Calculated properties

compound & case & functional & remark & result \\
\hline
HfO2 on InP(001) (In-term.) & model's only In atom bonded to two O, two P and one H in the InP in a stack & PBEsol on HSE06 geometries & atoms' shifts narrowly missed their lab check; one small model of the interface & initial-state In 3d binding-energy shift (relative to the mean line inside the InP) -0.61 eV \\
Al2O3 on InAs(001) (In-term.) & model's only In atom bonded to two As, one H and one O in the InAs in a stack & PBEsol on HSE06 geometries & atoms' shifts narrowly missed their lab check; one small model of the interface & initial-state In 3d binding-energy shift (relative to the mean line inside the InAs) -0.62 eV \\
amorphous HfO2 on amorphous InGaZnO4 & model's only In atom bonded to four O in the amorphous InGaZnO4 in a stack & PBEsol on HSE06 geometries & atoms' shifts narrowly missed their lab check; one small model of the interface & initial-state In 3d binding energy minus the mean value inside amorphous InGaZnO4 0.21 eV \\